DFT results

Ag5AuSe3 in P-1; r2SCAN; nearest neighbours (Au–Se): 2.54 Å; nearest neighbours (Ag–Se): 2.62 Å
TlMgCrF6 in Ima2; r2SCAN+U; nearest neighbours (Cr–F): 1.89 Å; nearest neighbours (Mg–F): 1.96 Å; nearest neighbours (Tl–F): 2.74 Å
BaSnF4 in Amm2; r2SCAN; nearest neighbours (Sn–F): 2.21 Å; nearest neighbours (Ba–F): 2.69 Å
Sr2OBrCl in C2/m; r2SCAN+rVV10; nearest neighbours (Sr–O): 2.24 Å; nearest neighbours (Sr–Cl): 2.87 Å; nearest neighbours (Sr–Br): 3.30 Å
ScCoGe in P4/nmm; r2SCAN; nearest neighbours (Co–Ge): 2.42 Å; nearest neighbours (Sc–Co): 2.75 Å
Rb2NaNpSe4 in P2/m; r2SCAN+rVV10; nearest neighbours (Np–Se): 2.66 Å; nearest neighbours (Na–Se): 2.98 Å; nearest neighbours (Rb–Se): 3.31 Å
YMg14Ga in Amm2; r2SCAN; nearest neighbours (Mg–Ga): 3.00 Å; nearest neighbours (Mg–Mg): 3.04 Å; nearest neighbours (Y–Ga): 3.13 Å
BaAlOsO6 in P312; r2SCAN; nearest neighbours (Os–O): 1.88 Å; nearest neighbours (Al–O): 1.89 Å; nearest neighbours (Ba–O): 2.71 Å
Zr4AsSe5 in C2/m; r2SCAN; nearest neighbours (Zr–As): 2.66 Å; nearest neighbours (Zr–Se): 2.67 Å
Mg4TiZn5 in P4/mmm; r2SCAN; nearest neighbours (Ti–Zn): 2.73 Å; nearest neighbours (Mg–Zn): 2.82 Å
RbLi2SeCl in I4mm; r2SCAN+rVV10; nearest neighbours (Li–Se): 2.45 Å; nearest neighbours (Li–Cl): 2.52 Å; nearest neighbours (Rb–Se): 3.53 Å
La4SnSbN in Cmcm; r2SCAN+rVV10; nearest neighbours (La–N): 2.48 Å; nearest neighbours (La–Sb): 3.27 Å; nearest neighbours (La–Sn): 3.36 Å